Computed values

Task: estimate the transition-state theory on PBEsol result for a single Sn adatom at a B step (with a triangular microfacet) of Ru(0001) (remark: the same calculation in r2SCAN+rVV10 missed its lab check on barriers).
Answer: edge-diffusion jump rate per path along the base of the step at 25 °C 420000 s⁻¹, edge-diffusion jump rate per path along the base of the step at 100 °C 8.9e+06 s⁻¹, edge-diffusion jump rate per path along the base of the step at 250 °C 2.9e+08 s⁻¹ and edge-diffusion jump rate per path along the base of the step at 400 °C 2e+09 s⁻¹

Q: What does transition-state theory on r2SCAN+rVV10 give for a single In adatom at an A step (with a square microfacet) of Al(111) (remark: this method missed its lab check on barriers)?
A: The edge-diffusion jump rate per path along the base of the step at 25 °C is 3.4e+08 s⁻¹, the edge-diffusion jump rate per path along the base of the step at 100 °C is 1.9e+09 s⁻¹, the edge-diffusion jump rate per path along the base of the step at 250 °C is 1.4e+10 s⁻¹ and the edge-diffusion jump rate per path along the base of the step at 400 °C is 4.3e+10 s⁻¹.

Task: estimate the transition-state theory on PBEsol with r2SCAN+rVV10's prefactor result for a single rhodium adatom at a close-packed step of Pt(100) (remark: the same calculation in r2SCAN+rVV10 missed its lab check on barriers; functionals disagree on its spin).
Answer: edge-diffusion jump rate per path along the base of the step at 25 °C 0.028 s⁻¹, edge-diffusion jump rate per path along the base of the step at 100 °C 20 s⁻¹, edge-diffusion jump rate per path along the base of the step at 250 °C 35000 s⁻¹ and edge-diffusion jump rate per path along the base of the step at 400 °C 2.2e+06 s⁻¹

Q: What does transition-state theory on PBEsol give for a single Al adatom at an A step (with a square microfacet) of Pd(111) (remark: the same calculation in r2SCAN+rVV10 missed its lab check on barriers; the adatom is metastable, as it's lower once it enters or rearranges the surface)?
A: The edge-diffusion jump rate per path along the base of the step at 25 °C is 380 s⁻¹, the edge-diffusion jump rate per path along the base of the step at 100 °C is 43000 s⁻¹, the edge-diffusion jump rate per path along the base of the step at 250 °C is 9.6e+06 s⁻¹ and the edge-diffusion jump rate per path along the base of the step at 400 °C is 1.9e+08 s⁻¹.

Task: estimate the transition-state theory on PBEsol with r2SCAN+rVV10's prefactor result for a single Mo adatom at a B step (with a triangular microfacet) of Re(0001) (remark: the same calculation in r2SCAN+rVV10 missed its lab check on barriers).
Answer: edge-diffusion jump rate per path along the base of the step at 25 °C 1.9e+07 s⁻¹, edge-diffusion jump rate per path along the base of the step at 100 °C 1.9e+08 s⁻¹, edge-diffusion jump rate per path along the base of the step at 250 °C 2.8e+09 s⁻¹ and edge-diffusion jump rate per path along the base of the step at 400 °C 1.2e+10 s⁻¹

Q: What does transition-state theory on r2SCAN+rVV10 with RPBE's prefactor give for one Nb adatom at the A step of Co(0001), the step with a square microfacet (remark: this method missed its lab check on barriers)?
A: The edge-diffusion jump rate per path along the base of the step at 25 °C is 7.3e+08 s⁻¹, the edge-diffusion jump rate per path along the base of the step at 100 °C is 3.8e+09 s⁻¹, the edge-diffusion jump rate per path along the base of the step at 250 °C is 2.5e+10 s⁻¹ and the edge-diffusion jump rate per path along the base of the step at 400 °C is 7.2e+10 s⁻¹.

Task: estimate the transition-state theory on r2SCAN+rVV10 with PBEsol's prefactor result for a single Ir adatom at an A step (with a square microfacet) of Hf(0001) (remark: this method missed its lab check on barriers; the slab's magnetism may be an artefact).
Answer: edge-diffusion jump rate per path along the base of the step at 25 °C 0.00032 s⁻¹, edge-diffusion jump rate per path along the base of the step at 100 °C 0.50 s⁻¹, edge-diffusion jump rate per path along the base of the step at 250 °C 2200 s⁻¹ and edge-diffusion jump rate per path along the base of the step at 400 °C 230000 s⁻¹

Task: estimate the transition-state theory on r2SCAN+rVV10 result for a single silver adatom at the B-type step edge, with its triangular microfacet, on magnesium (0001) (remark: this method missed its lab check on barriers; the adatom is metastable, as it's lower once it enters or rearranges the surface).
Answer: edge-diffusion jump rate per path along the base of the step at 25 °C 6.7e+07 s⁻¹, edge-diffusion jump rate per path along the base of the step at 100 °C 5e+08 s⁻¹, edge-diffusion jump rate per path along the base of the step at 250 °C 4.9e+09 s⁻¹ and edge-diffusion jump rate per path along the base of the step at 400 °C 1.8e+10 s⁻¹

Q: What does transition-state theory on RPBE with r2SCAN+rVV10's prefactor give for one Nb adatom at the A step of Ag(111), the step with a square microfacet (remark: the same calculation in r2SCAN+rVV10 missed its lab check on barriers; the adatom is metastable, as it's lower once it enters or rearranges the surface)?
A: The edge-diffusion jump rate per path along the base of the step at 25 °C is 8e+06 s⁻¹, the edge-diffusion jump rate per path along the base of the step at 100 °C is 1e+08 s⁻¹, the edge-diffusion jump rate per path along the base of the step at 250 °C is 1.9e+09 s⁻¹ and the edge-diffusion jump rate per path along the base of the step at 400 °C is 9.3e+09 s⁻¹.

Task: estimate the transition-state theory on r2SCAN+rVV10 result for one Fe adatom at the A step of Ir(111), the step with a square microfacet (remark: this method missed its lab check on barriers).
Answer: edge-diffusion jump rate per path along the base of the step at 25 °C 0.37 s⁻¹, edge-diffusion jump rate per path along the base of the step at 100 °C 170 s⁻¹, edge-diffusion jump rate per path along the base of the step at 250 °C 170000 s⁻¹ and edge-diffusion jump rate per path along the base of the step at 400 °C 8.3e+06 s⁻¹

Q: What does transition-state theory on RPBE with r2SCAN+rVV10's prefactor give for a single Hf adatom at an A step (with a square microfacet) of Os(0001) (remark: the same calculation in r2SCAN+rVV10 missed its lab check on barriers)?
A: The edge-diffusion jump rate per path along the base of the step at 25 °C is 0.25 s⁻¹, the edge-diffusion jump rate per path along the base of the step at 100 °C is 100 s⁻¹, the edge-diffusion jump rate per path along the base of the step at 250 °C is 98000 s⁻¹ and the edge-diffusion jump rate per path along the base of the step at 400 °C is 4.4e+06 s⁻¹.

Q: What does transition-state theory on PBEsol give for a lone Ti adatom at a B-type step edge on the Ti(0001) surface (remark: the same calculation in r2SCAN+rVV10 missed its lab check on barriers; the program warned about an electronic state; functionals disagree on its spin)?
A: The edge-diffusion jump rate per path along the base of the step at 25 °C is 9.4e+06 s⁻¹, the edge-diffusion jump rate per path along the base of the step at 100 °C is 1.2e+08 s⁻¹, the edge-diffusion jump rate per path along the base of the step at 250 °C is 2e+09 s⁻¹ and the edge-diffusion jump rate per path along the base of the step at 400 °C is 1e+10 s⁻¹.

Task: estimate the transition-state theory on RPBE with r2SCAN+rVV10's prefactor result for a single silver adatom at a close-packed step of Au(100) (remark: the same calculation in r2SCAN+rVV10 missed its lab check on barriers).
Answer: edge-diffusion jump rate per path along the base of the step at 25 °C 9.9e+07 s⁻¹, edge-diffusion jump rate per path along the base of the step at 100 °C 7.9e+08 s⁻¹, edge-diffusion jump rate per path along the base of the step at 250 °C 8.3e+09 s⁻¹ and edge-diffusion jump rate per path along the base of the step at 400 °C 3.1e+10 s⁻¹

Q: What does transition-state theory on RPBE with PBEsol's prefactor give for a single tin adatom at a close-packed step of V(110) (remark: the same calculation in r2SCAN+rVV10 missed its lab check on barriers)?
A: The edge-diffusion jump rate per path along the base of the step at 25 °C is 6e+08 s⁻¹, the edge-diffusion jump rate per path along the base of the step at 100 °C is 3e+09 s⁻¹, the edge-diffusion jump rate per path along the base of the step at 250 °C is 1.9e+10 s⁻¹ and the edge-diffusion jump rate per path along the base of the step at 400 °C is 5.3e+10 s⁻¹.

Q: What does transition-state theory on PBEsol give for a single iridium adatom at a close-packed step of Nb(110) (remark: the same calculation in r2SCAN+rVV10 missed its lab check on barriers; the adatom is metastable, as it's lower once it enters or rearranges the surface)?
A: The edge-diffusion jump rate per path along the base of the step at 25 °C is 340 s⁻¹, the edge-diffusion jump rate per path along the base of the step at 100 °C is 29000 s⁻¹, the edge-diffusion jump rate per path along the base of the step at 250 °C is 4.8e+06 s⁻¹ and the edge-diffusion jump rate per path along the base of the step at 400 °C is 8.2e+07 s⁻¹.

Q: What does transition-state theory on RPBE with r2SCAN+rVV10's prefactor give for a single gold adatom at the B-type step edge, with its triangular microfacet, on zinc (0001) (remark: the same calculation in r2SCAN+rVV10 missed its lab check on barriers; the adatom is metastable, as it's lower once it enters or rearranges the surface)?
A: The edge-diffusion jump rate per path along the base of the step at 25 °C is 2.5e+06 s⁻¹, the edge-diffusion jump rate per path along the base of the step at 100 °C is 3.8e+07 s⁻¹, the edge-diffusion jump rate per path along the base of the step at 250 °C is 8.3e+08 s⁻¹ and the edge-diffusion jump rate per path along the base of the step at 400 °C is 4.6e+09 s⁻¹.

Q: What does transition-state theory on RPBE with PBEsol's prefactor give for a single bismuth adatom at the B-type step edge, with its triangular microfacet, on rhodium (111) (remark: the same calculation in r2SCAN+rVV10 missed its lab check on barriers)?
A: The edge-diffusion jump rate per path along the base of the step at 25 °C is 5800 s⁻¹, the edge-diffusion jump rate per path along the base of the step at 100 °C is 270000 s⁻¹, the edge-diffusion jump rate per path along the base of the step at 250 °C is 2.2e+07 s⁻¹ and the edge-diffusion jump rate per path along the base of the step at 400 °C is 2.5e+08 s⁻¹.